Computed values

At the PBEsol level, CdCuZn$_{2}$ (P4/mmm) (lattice parameters set to AgCuZn$_{2}$ values) shows a DOS within ~0.2 eV of E$_{F}$ of 0.164 states/eV per atom, a directionally averaged bare plasma frequency of 8.370 eV, an in-plane Drude plasma frequency of 8.701 eV, a ħω_p,c of 7.663 eV, a product of resistivity and electron mean free path, averaged over directions of 10.70 10⁻¹⁶ Ω m² and a resistivity–mean free path product in the basal plane of 9.996 10⁻¹⁶ Ω m².

At the SCAN+rVV10 level, Ge$_{5}$Si$_{2}$C (Cmm2) shows a DOS within ~0.2 eV of E$_{F}$ of 0.059 states/eV per atom.

At the TM level, L21 LuCu$_{2}$In shows a DOS within ~0.2 eV of E$_{F}$ of 0.329 states/eV per atom and a Fermi velocity averaged over the Fermi surface of 7.021 10⁵ m/s.

At the PBEsol level, cubic Laves phase HfV$_{2}$ shows a DOS within ~0.2 eV of E$_{F}$ of 2.118 states/eV per atom.

According to HSE06, Ta$_{4}$Nb$_{4}$MnFe (Cmmm) (+1.6% [010] uniaxial strain) has a DOS within ~0.2 eV of E$_{F}$ of 0.551 states/eV per atom and an axial stress under uniaxial loading (tensile positive) of 3.383 GPa.

According to rSCAN, YTa$_{2}$Si$_{2}$C (P4/mmm) has a DOS within ~0.2 eV of E$_{F}$ of 0.435 states/eV per atom.

According to r2SCAN+rVV10, Mg$_{2}$Rh$_{4}$GaSi (P4/mmm) has a DOS within ~0.2 eV of E$_{F}$ of 0.175 states/eV per atom.

At the r²SCAN level, Re$_{2}$CoGa (F$\bar{4}$3m) (lattice parameters set to Mn$_{2}$CoGa values) shows a DOS within ~0.2 eV of E$_{F}$ of 0.230 states/eV per atom, a Fermi velocity averaged over the Fermi surface of 4.024 10⁵ m/s, a spin polarization P close to the Fermi level of 37.27 % and a maximum local spin moment of 1.553 μ_B.

According to optB86b-vdW, Ni$_{2}$CuAl$_{3}$ (Cmmm) has a DOS within ~0.2 eV of E$_{F}$ of 0.273 states/eV per atom.

At the r2SCAN+rVV10 level, WPtAu (I4mm) (lattice parameters set to WPtNi values) shows a DOS within ~0.2 eV of E$_{F}$ of 0.417 states/eV per atom, a Fermi velocity averaged over the Fermi surface of 6.764 10⁵ m/s, a directionally averaged bare plasma frequency of 6.702 eV, an in-plane Drude plasma frequency of 7.205 eV, a product of resistivity and electron mean free path, averaged over directions of 8.742 10⁻¹⁶ Ω m² and a resistivity–mean free path product in the basal plane of 7.677 10⁻¹⁶ Ω m².

At the MS-B86bl level, TaTi$_{3}$Sb$_{2}$P$_{2}$ (P3m1) (lattice parameters set to ZrTi$_{3}$Sb$_{2}$P$_{2}$ values) shows a DOS within ~0.2 eV of E$_{F}$ of 0.429 states/eV per atom.

At the HSE06 level, BaPdInSi$_{2}$ (I4mm) shows a DOS within ~0.2 eV of E$_{F}$ of 0.287 states/eV per atom.